{"compound": "gaseous MnCp2⁻", "system": "singlet, anion of: bis(cyclopentadienyl)manganese", "method": "B2GP-PLYP-D3(BJ)//ωB97X-D3(BJ)", "relative electronic energy of the quintet (singlet = 0) [eV]": 1.57, "electronic energy of the septet relative to the singlet [eV]": 1.16}
{"compound": "gaseous CoH2Cl", "system": "name: chlorodihydridocobalt", "method": "B2GP-PLYP-D3(BJ)//ωB97X-D3(BJ)", "remark": "a ground state's spin is unsure; a species has a lower, rearranged form", "relative electronic energy of the quintet (singlet = 0) [eV]": 0.46}
{"compound": "gaseous MnCl(CO)3", "system": "name: tricarbonylchloromanganese", "method": "r²SCAN-D4//ωB97X-D3(BJ)", "relative electronic energy of the quintet (singlet = 0) [eV]": 0.95, "ΔE_elec(triplet − singlet) [eV]": 0.88}
{"compound": "gaseous RuCl4", "system": "name: ruthenium tetrachloride", "method": "r²SCAN-D4//ωB97X-D3(BJ)", "remark": "a ground state's spin is unsure", "relative electronic energy of the quintet (singlet = 0) [eV]": -0.03, "ΔE_elec(triplet − singlet) [eV]": 0.19}